Computed values

r2SCAN with independent particles and optB86b-vdW's gap, where absorption reaches 1 per μm predicts that monoclinic Se2 Te1 (C2) has an absorption onset (α = 1 μm⁻¹) of 0.43 eV.